1. SrCaN (No. 156), scheme: MBD-FI, parts: layers: the tool for HSE06 with many-body dispersion exfoliation energy in HSE06 without a dispersion term 62.1 meV/Å²
2. HfSe5 (No. 63), scheme: MBD-FI, parts: layers: HSE06 without dispersion (on r2SCAN+D4's structures) exfoliation energy in HSE06 without a dispersion term -0.5 meV/Å²
3. ZrCl4 (P21212), scheme: MBD-FI, parts: layers: HSE06 without dispersion (on r2SCAN+rVV10's structures) exfoliation energy in HSE06 without a dispersion term -2.9 meV/Å²
4. CdF2·2H2O (No. 119), scheme: MBD-FI, parts: layers: HSE06 without dispersion (on r2SCAN+D4's structures) exfoliation energy in HSE06 without a dispersion term 74.7 meV/Å²
5. 2H-tungsten(IV) selenide, scheme: MBD-FI, parts: layers: HSE06 without dispersion (on r2SCAN+rVV10's structures) exfoliation energy in HSE06 without a dispersion term -2.3 meV/Å²